DFT results

[HISS] Hf3TaCN3 (Pmm2, No. 25) (remark: doubtful: the k-mesh, or the interpolation on it, may be too coarse): density of states N(E) averaged over approximately E_F ± 0.2 eV = 0.228 states/eV per atom